Calculated properties

Formula	Symmetry	Case	Theory	Mean lateral strain ε_lat [%]
LaCuGa3	I4mm	+1% uniaxial strain along [110]	r2SCAN meta-GGA	-0.242
hexagonal NiO3Sr	P6_3/mmc	uniaxial [1-100] strain of -3%	HSE06 hybrid DFT	0.667
27H-SiC	P3m1	+0.5% uniaxial strain along [11-20]	HSE06 hybrid DFT	-0.073
Co9B2Ge4	I-42m	+3% uniaxial strain along [001]	r2SCAN meta-GGA	-0.783
FeCo4In5	P4/mmm	+1.6% uniaxial strain along [110]	DFT (PBEsol)	-0.518
Sn2S3Te	P3m1	+1.5% uniaxial strain along [1-100]	rev-vdW-DF2	-0.541
1T-PdSe2	-	uniaxial [1-100] strain of +1%	r2SCAN meta-GGA	-0.418
Ge2O7Sr3	I4/mmm	uniaxial [110] strain of +3%	r2SCAN meta-GGA	-0.548
AuCuPd6	P4/mmm	uniaxial [001] strain of -1.2%	r2SCAN meta-GGA	0.520
CaMgRb2Sb2	P-4m2	uniaxial [001] strain of +1%	HSE06 hybrid DFT	-0.242
Au3Cd	I4/mmm	-1% uniaxial strain along [110]	r2SCAN meta-GGA	0.404
B11 TiAu	P4/nmm	-0.8% uniaxial strain along [001]	r2SCAN meta-GGA	0.317
Ruddlesden-Popper O4Sr2Ti	-	uniaxial [110] strain of +1.5%	DFT (PBEsol)	-0.361
Ni7W	P-6m2	uniaxial [1-100] strain of +3%	r2SCAN meta-GGA	-0.891
BaBi2Al2O7	R32	-3% uniaxial strain along [0001]	HSE06 hybrid DFT	0.519
CoHf4Zr	P4/mmm	uniaxial [001] strain of +1.2%	r2SCAN meta-GGA	-0.431
Mg3Cd2ZnTe6	P-4m2	+1% uniaxial strain along [001]	HSE06 hybrid DFT	-0.391
Tl3AsSe3	R3m	+1.5% uniaxial strain along [1-100]	DFT (PBEsol)	-0.720
Lu2CCl2	R-3m	+1% uniaxial strain along [1-100]	r2SCAN+D3(BJ)	-0.230
HfO2	P42/nmc	-1.6% uniaxial strain along [110]	HSE06 hybrid DFT	0.336
CSi2Sn9	P3m1	uniaxial [1-100] strain of -1.6%	r2SCAN meta-GGA	0.394
LiNbO3-type MgTiO3	R3c	+0.75% uniaxial strain along [1-100]	HSE06 hybrid DFT	-0.211
ordered Cd0.25Hg0.75S	R3m	uniaxial [11-20] strain of +2.4%	r2SCAN meta-GGA	-0.930
Mg2S4Si	P-3m1	uniaxial [11-20] strain of -1%	HSE06 hybrid DFT	0.310